Calculated properties

| Compound | System | Functional | Remark | Ga 2p3/2 binding energy (referenced to the vacuum level of the adsorbate-free surface, calibrated to one measured line) [eV] |
|---|---|---|---|---|
| hydroxyl-terminated beta-Ga₂O₃ (010) surface carrying 5.8 OH/nm² at terminal sites and 5.8 OH/nm² at bridging sites | Ga atom (in CH3Ga; bonded to C, and to 4 O of the surface) of the adsorbed product of the step O-H* + O-GaMe2* → (O)2GaMe* + CH4 (earlier: GaMe3 binds at O-H and loses Me as CH4), coverage 0.73 per nm² | PBEsol ΔSCF on r²SCAN+rVV10 geometries | its lab check passed, but had no case like this; its calibration, in a metal, may not carry over; the product may have lower forms | 1121.94 |
| pristine GaN(101̄0) | surface Ga atom (bonded to 3 N, and to O of the adsorbate; 0.1 Å below the adsorbate-free surface's top heavy atom) beside intact adsorbed Mo(CO)6, coverage 1.01 per nm² | PBEsol ΔSCF on r²SCAN+rVV10 geometries | its lab check passed, but had no case like this; its calibration, in a metal, may not carry over | 1121.89 |
| pristine GaAs(110) | surface Ga atom (bonded to 3 As, and to C of the adsorbate; 0.5 Å below the adsorbate-free surface's top heavy atom) beside intact adsorbed CO, coverage 0.74 per nm² | HSE06 ΔSCF on r²SCAN+rVV10 geometries | its lab check passed, but had no case like this; its calibration, in a metal, may not carry over | 1122.15 |